First-principles data

1. silicon-I, Crᵢ–Al_Si pair, total magnetic moment 4 μB for q = +1 and 5 μB for q = 0: HISS (remark: such values missed their lab check) photon energy of vertical emission on electron capture at charge +1, if radiative 0.94 eV, vertical defect-to-conduction-band transition energy, initial charge 0 1.09 eV, vertical PL energy, valence band hole captured by the defect at q = 0 0.33 eV, vertical absorption energy for exciting a valence band electron to the defect at charge +1 0.48 eV
2. Cl loss from SiH₃Cl* to form SiH₃* and Cl* on the Si-terminated (111) facet of C54-type TiSi₂ already bearing 15.4 F adatoms per nm², slab cell with a surface area of 1.36 nm²: rev-vdW-DF2 (remark: this method missed its lab check on clean surfaces' barriers; the surface itself rearranges; the layer rearranges into a lower form than its reference; the layer has a lower arrangement that the search missed; the barrier may be too high, as the path starts above the reactants' lowest state; counts from the reactant's rearranged layer; the top may be too high, as its layer is in a higher form than the reactant's; may include a further rebuilding of the surface) forward activation barrier from the adsorbed reactant 1.89 eV
3. amorphous-phase HfOF₂, reaction Hf* + 4 F* + HCOOH(g) → Hf vacancy + HfF3(HCOO)(g) + HF(g) at a top Hf atom (originally bonded to 6 F), 1.39 nm² slab cell: rev-vdW-DF2//r2SCAN+rVV10 (remark: r2SCAN+rVV10 missed its lab check on which materials etch; one site of one small amorphous model) overall reaction energy, normalised to the number of atoms removed 2.51 eV
4. rock-salt magnesium oxide, Au_Mg, charge +3, atom: O with 1 Au at 2.02 Å and 5 Mg at 2.17 to 2.29 Å, 2.0 Å from the defect: r²SCAN QTAIM atomic charge of O in the ground state -1.28 e